DFT results

[HSE06 on r2SCAN geometries] a-InGaZnO4 obtained at a quenching rate of 3 K ps⁻¹, O atom (bonded to 1 In and 2 Ga; 2.60 Å from the defect) at interstitial H (charge -1; as a hydroxyl; nearest metals Ga at 2.4 Å, In at 2.6 Å, Ga at 2.7 Å, Ga at 2.9 Å and Zn at 3.1 Å) (remark: such values missed their lab check; a learned potential made the glass; metals trap two of the electrons, and in HSE06 such forms are almost never as stable as charge +1): ¹⁷O quadrupolar coupling constant C_Q = 4.55 MHz